Simulation summary

Q: What does r²SCAN give for IrSi₃As₂ [P1] (remark: signs depend on the cell's orientation)?
A: The bare electronic contribution to r33 is 2.82 pm/V, the bare electronic contribution to r31 is 1.33 pm/V, the bare electronic contribution to r53 is 1.36 pm/V, the bare electronic contribution to r21 is 0.20 pm/V, the bare electronic contribution to r11 is 0.19 pm/V and the bare electronic contribution to r23 is 0.13 pm/V.

Task: estimate the r²SCAN result for SrMgF₄ [Cmc2₁].
Answer: Ps 13.8 μC cm⁻², ferroelectric switching barrier (upper bound) 35.9 meV/atom, upper bound on the polar well depth 35.9 meV/atom, intrinsic coercive field Ec (upper bound) 48.2 MV/cm and E_nonpolar − E_polar 35.9 meV/atom

Q: What does r²SCAN give for CdZnSi2As4 [I-4]?
A: The εs is 13.3.

Task: estimate the HSE06 + SOC result for holes in Ba2H3Br [P-3m1].
Answer: Seebeck coefficient at 900 K and a carrier concentration of 1e+18 cm⁻³ 589 uV/K, Seebeck coefficient at 900 K and a carrier concentration of 1e+19 cm⁻³ 391 uV/K, Seebeck coefficient at 900 K and a carrier concentration of 1e+20 cm⁻³ 194 uV/K and Seebeck coefficient at 900 K and a carrier concentration of 1e+21 cm⁻³ 37 uV/K

Q: What does HSE06 give for the Mo 3d5/2 core level of C40 MoSi₂?
A: The binding energy relative to the valence band maximum is 226.77 eV.

Task: estimate the r²SCAN result for BeSnAsP [Cc].
Answer: εs 12.5

Task: estimate the r2SCAN+rVV10 result for Rb₄CdCl₆ [R-3c].
Answer: Rb RMS displacement per axis at 298 K 0.160 angstrom, Cd RMS displacement per axis at 298 K 0.126 angstrom and Cl RMS displacement per axis at 298 K 0.148 angstrom

Task: estimate the r²SCAN result for AuBe5-type ZrCu₅.
Answer: superconducting energy gap 0.13 meV, London magnetic penetration depth 57 nm, SC coherence length (ξ) 440 nm, phonon-enhanced Sommerfeld coefficient 12 mJ/(K² mol of formula units), density of states at the Fermi level for both spins 0.60 per eV per atom and plasma energy ħω_p 4.2 eV

Q: What does r2SCAN+U and HSE06 give for LaCrTeO₆ [P-31c]?
A: The ωLO,max is 736 cm-1.

Q: What does r²SCAN give for ordered Mg₀.₂₅Zn₀.₇₅Se [P-43m] (remark: signs depend on the cell's orientation)?
A: The bare electronic contribution to r41 is -1.87 pm/V.

Q: What does HSE06 + SOC give for BaAg₂SiSe₂S₂ [C2]?
A: The number density of carriers of each sign without doping at 900 K is 9.9e+14 cm^-3.

Task: estimate the r2SCAN+rVV10 result for Tl₂Sn₂S₃ [C2/c].
Answer: enthalpy of formation -0.49 eV per atom

Task: estimate the r²SCAN result for InB₅O₈(OH)₂ [C2] (remark: signs depend on the cell's orientation).
Answer: piezoelectric charge constant (d34) -0.4 pC/N and piezoelectric charge constant (d36) -1.5 pC/N

Q: What does r²SCAN give for Sr2VO4Cl [Pbcm] (at 600 K)?
A: The lattice thermal conductivity is 1.3 W/mK, the isotopically pure lattice thermal conductivity is 1.3 W/mK, the κph with boundary scattering for 100 nm grains is 1.2 W/mK, the lattice heat diffusivity is 0.58 mm²/s, the constant-volume heat capacity is 2.18 MJ/(m³ K) and the heat-capacity-weighted relative anharmonic linewidth (% of phonon frequency) is 5.6.

Task: estimate the r2SCAN + SOC result for holes in BiAs3S6 [P21/m] (remark: The undoped crystal's own electrons and holes change the coefficient by 10 μV/K or more up to 10¹⁹ per cm³ at 900 K, and the second set's often at heavier doping and lower temperature too. Those values hang on the gap, and on giving electrons and holes the same relaxation time. r2SCAN usually makes a gap too narrow. HSE06 gives these bands a gap of 1.26 eV).
Answer: (S²σ/τ)_max at T = 300 K 9.8 ×10¹⁰ W/(m K² s), (S²σ/τ)_max at T = 600 K 15 ×10¹⁰ W/(m K² s) and (S²σ/τ)_max at T = 900 K 21 ×10¹⁰ W/(m K² s)

Q: What does r2SCAN+U and HSE06 give for Y2MgVO6 [P21/c]?
A: The optical dielectric constant is 4.35, the ε_ionic is 17.0, the optical refractive index is 2.09, the refractive index anisotropy (Δn) is 0.031, the sub-bandgap reflectance is 0.124 and the optical polarizability is 14.0 Å³ per formula unit.